Simulation summary

Q: What does Boltzmann equation in r2SCAN give for strontium zirconium oxide (Sr4ZrO6) [R-3c, No. 167]?
A: The relative coherence contribution to the lattice thermal conductivity at 300 K (BTE, r2SCAN) is 18.25 %, the max-to-min anisotropy ratio of the phonon thermal conductivity at 300 K from r²SCAN BTE calculations is 1.70, the lowest directional κ_L at 300 K (r2SCAN) is 2.27 W/m·K, the mean relative spectral width of the phonon modes at 300 K from Boltzmann transport theory at the r²SCAN level is 2.99 % and the average lattice thermal conductivity at 300 K from the Boltzmann transport equation with r2SCAN is 2.80 W/m·K.